1. Pt (space group Fm-3m), in tension along [111], other stresses relaxed: DFT (r2SCAN) (remark: a lower, probably false magnetic state was set aside; past the first instability in r2SCAN) ε_trans (⊥ load, ⊥ [1-10]) at ε_axial = +20% -4.2 %, ε_trans (⊥ load, ⊥ [1-10]) at ε_axial = +22.5% -4.4 %, ε_trans (⊥ load, ⊥ [1-10]) at ε_axial = +25% -4.6 %, ε_trans (⊥ load, ⊥ [1-10]) at ε_axial = +27.5% -4.8 %, ε_trans (⊥ load, ⊥ [1-10]) at ε_axial = +30% -5.0 %
2. zinc-blende BAs, Be replacing B (Be_B), in its lowest form at each charge: DD-r2SCAN (remark: not checked against measurements) diagonal component of the isotropic elastic dipole tensor, P_11 = P_22 = P_33 (charge state -1, E_F at VBM, positive for lattice expansion) 4.9 eV
3. P42/nmc tetragonal HfO2 containing 3.12% scandium and 3.12% phosphorus on the metal sites, stress-free, one quasi-random Hf30ScPO64 cell: DFT (r2SCAN) (remark: not checked against measurements; the tetragonal cell is distorted, and is tetragonal only on average) calculated E_gap (counting any defect levels) 5.1 eV
4. solid Cd(C12H28NP2Te2)2 (C12H28NP2Te2 has SMILES CC(C)P(=[Te])(N=P([Te-])(C(C)C)C(C)C)C(C)C), molecular crystal, space group P-1, 4 formula units per primitive cell: rev-vdW-DF2 average length of the Cd–Te bonds 2.843 Å, smallest intermolecular C–H separation 2.55 Å, min. intermol. H-H dist. 2.00 Å, smallest intermolecular Te–H separation 2.82 Å
5. monoclinic Ga2O3, Au replacing Ga (Au_Ga), on the Ga site with 6 O neighbours at a mean 2.00 Å, net spin 1 μB at charge +1 and 0 μB at charge 0: HISS + one-dimensional multiphonon theory with HSE06 coupling (remark: from an extrapolated curve; other routes probably dominate; depends on where the coupling is taken; such values missed their lab check badly, and real capture can be far faster) direct nonradiative multiphonon electron capture cross section at T = 300 K, initial charge state +1 1.8e-19 cm²
6. ZrO2:Nb,N (antipolar Pbca, Nb = 6.25% of cations, N = 3.12% of anions), stress-free, one quasi-random Zr30Nb2O62N2 cell: DFT (r2SCAN) (remark: not checked against measurements) minimum pseudocubic lattice parameter 5.036 Å, intermediate-length cell edge in the pseudocubic setting 5.092 Å, maximum pseudocubic lattice parameter 5.264 Å
7. amorphous SiC:H with a hydrogen content of 42 at.% (simulation cell Si40C44H60), reaction Si-CH3 + H2S → Si-SH + CH4 of one molecule with one Si-CH3 bond, at one 1.89 Å bond picked for a low product, with the attacked Si bonded to 4 C, and the leaving C to 3 H and 1 Si at angles of 104°, 109° and 122° to the bond: PBE0-D3(BJ) on r2SCAN+rVV10 geometries (remark: barely checked against measurements; the glass is a bond-switching model; probably about 0.2 eV too low, to judge by coupled cluster on molecules; the highest of 2 saddles) barrier height ΔE‡ relative to the infinitely separated molecule and glass 2.02 eV, barrier height from the molecule's lowest-energy configuration adjacent to the bond 2.17 eV
8. the gas-phase oxidative addition CuCp + CH3CH2I → Cu(C2H5)CpI: transition-state theory with Eckart tunneling on ωB97M-V//ωB97X-D3(BJ) (remark: this method missed its lab check on rates; overstated, as the saddle lies below the reactants; may be far slower at low pressure; backside and radical paths weren't searched) base-10 logarithm of the high-pressure-limit probability of reaction per collision at 100 °C -1.4, base-10 logarithm of the high-pressure-limit probability of reaction per collision at 200 °C -2.0, base-10 logarithm of the high-pressure-limit probability of reaction per collision at 300 °C -2.5, base-10 logarithm of the high-pressure-limit probability of reaction per collision at 400 °C -2.8
9. m-HfO2, Sc replacing Hf adjacent to Y replacing Hf (Sc_Hf–Y_Hf), in its lowest form at each charge: DFT (r2SCAN) (remark: not checked against measurements) lowest eigenvalue of the elastic dipole tensor in charge state 0 (positive for lattice expansion) 6.0 eV, second-largest principal component of the elastic dipole tensor for charge state 0 (positive if the defect expands the lattice) 10.7 eV, largest principal value of the elastic dipole tensor in charge state 0 (positive for lattice expansion) 16.7 eV
10. the gas-phase protolysis Ru(CH3)Cp(CO)2 + HCl → Ru(CH3)Cl(CO)2 + CpH: ωB97X-D3(BJ) (ωB97X-V for some structures) activation entropy at 298 K and 1 bar relative to the separated reactants on the singlet surface -130.1 J/(mol K), ΔZPE‡ (singlet, relative to separated reactants) -2.2 kJ/mol
11. surface reaction CHCHCHCHCHCH_ads → CHCHCHCCHCH_ads + H_ads on single-crystal Rh(100): r2SCAN+rVV10//rev-vdW-DF2 (remark: the same calculation in rev-vdW-DF2 missed its lab check) barrier height from the adsorbed reactant to the transition state 0.51 eV
12. Ti at the coincidence interface between Cu(111) and bilayer graphene, substituting on the most compressed Cu site, one solute atom per 0.66 nm², matched at 12:13 surface cells, rotated by 16.1°, graphene strained by -1.5% and -1.5%: r2SCAN+rVV10 (remark: not checked against measurements; an idealized interface, with no sites tried inside the graphene) energy change on moving the solute from a substitutional site in bulk Cu to the segregation site 0.00 eV